Computed values

crystal & space group & case & functional & remark & result \\
\hline
rhombohedral F8 Mg3 Na2 & R-3m & - & r2SCAN meta-GGA & - & magnetic moment 0.0 Bohr magnetons per atom \\
Na2MnO3 & C2/m & - & HSE06 hybrid DFT & - & magnetic moment 0.0 Bohr magnetons per atom \\
hexagonal Mn6 Sc1 Sn6 & P6/mmm & - & r2SCAN meta-GGA & - & bulk modulus B 65 GPa \\
monoclinic Ag3 F7 Zr1 & Cm & - & r²SCANh & - & magnetic moment 0.0 Bohr magnetons per atom \\
trigonal S1 Te4 Zn5 & P3m1 & - & HSE06, with r²SCAN's spin-orbit correction & - & theoretical bandgap of the PV cell absorber 1.02 eV \\
tetragonal Ba1 Cu1 F1 Te1 & P4/nmm & - & AFQMC on cohesion (with the RPA's size correction) & - & AFQMC atomization energy per atom 4.312 eV/atom; fraction of the cohesive energy due to electron correlation 36 % \\
trigonal Al1 C1 N1 Si1 & P3m1 & - & r²SCAN+rVV10 & - & formation energy -1.0 eV/atom \\
tetragonal Cu1 Ga3 Ir4 & I4/mmm & - & r2SCAN meta-GGA & - & magnetic moment 0.0 Bohr magnetons per atom \\
tetragonal Ni2 O5 P1 & I4_1/amd & - & r2SCAN meta-GGA & the magnetic order is undecided & magnetic moment 0.0 Bohr magnetons per atom \\
orthorhombic Al1 Sc2 Y1 & Immm & - & r2SCAN meta-GGA & - & cell volume per atom 24 Å³ per atom \\
tetragonal Cs2 O13 V5 & I4mm & - & derived from the RPA on the spins' coupling (on r²SCAN+U's orbitals) & too small to rank the orders & RPA stabilization energy of the lowest antiferro- or ferrimagnetic order over FM 4 meV per magnetic atom \\
(221) cubic H8 La3 Th1 surface & Pm-3m & - & r2SCAN meta-GGA & - & surface energy per unit area 1.0 J m⁻² \\
monoclinic As3 Ca1 Fe5 & P2_1/m & - & r2SCAN meta-GGA & - & formation energy -0.3 eV/atom \\
trigonal Ba1 Mg1 O8 Si2 Sr2 & P-3m1 & - & derived from diffusion Monte Carlo on cohesion (with LDA's fixed nodes) and from the RPA on formation and cohesion (on r²SCAN's orbitals) & - & cohesive energy missed by the RPA 0.23 eV/atom \\
monoclinic La2 N3 Ti1 & C2/c & - & r2SCAN meta-GGA & - & bulk modulus B 126 GPa \\
tetragonal Ru4 Si3 Zn1 & P4/mmm & - & r2SCAN meta-GGA & - & formation energy -0.5 eV/atom \\
FeB-type LaCu & - & no spin & r2SCAN meta-GGA & - & formation energy -0.2 eV/atom \\
B2 TiOs & Pm-3m & - & r2SCAN meta-GGA & - & magnetic moment 0.0 Bohr magnetons per atom \\
Co2MnSn & Fm-3m & - & DFT (PBEsol) & - & bulk modulus B 195 GPa \\
cubic O3 Pb2 Rb2 & I2_13 & - & HSE06 hybrid DFT & - & theoretical direct gap Eg^dir 2.52 eV; theoretical band gap with SOC 1.83 eV \\
hexagonal N1 Sn1 Ti2 & P6_3/mmc & - & r2SCAN meta-GGA & - & formation energy -1.2 eV/atom \\
orthorhombic Br1 Fe1 O1 & Pmmn & - & r²SCAN+U+rVV10 & - & formation energy -1.2 eV/atom \\
Sc2Cr2O7 & C2/m & - & r²SCAN+U & - & density ρ 3.69 g/cc; decomposition energy ΔEd (compound minus competing phases) 71 meV per atom \\
IrIn2 & Fm-3m & - & r2SCAN meta-GGA & - & density ρ 10.93 g/cc; decomposition energy ΔEd (compound minus competing phases) -17 meV per atom; cohesive energy 4.26 eV/atom; density of states at the Fermi level 0.49 per eV per atom \\
rhombohedral Cu1 Fe8 Zr3 & R3m & - & r2SCAN meta-GGA & - & magnetic moment 1.3 Bohr magnetons per atom \\
(110) cubic Co2 Ge1 Ti1 surface & Fm-3m & - & r2SCAN meta-GGA & - & work function Φ 4.4 eV \\
AgHg2AlSe4 & I-42m & - & r²SCAN+rVV10 & - & formation energy -0.5 eV/atom \\
AlTeI & P21/c & - & diffusion Monte Carlo on cohesion (with LDA's fixed nodes) & - & DMC atomization energy per atom 3.16 eV/atom \\
cubic Ca1 H3 Rh1 & Pm-3m & - & r2SCAN meta-GGA & - & modulus of rigidity 54 GPa; Young's modulus E 140 GPa \\
(010) monoclinic Na4 P4 Si1 Sr2 surface & Cc & - & r2SCAN meta-GGA & - & surface energy per unit area 0.6 J m⁻² \\
triclinic CoV2O6 & - & - & HSE06 hybrid DFT & - & formation energy -2.2 eV/atom \\
(211) orthorhombic Co2 N1 surface & Pnnm & - & r2SCAN meta-GGA & - & work function Φ 4.6 eV \\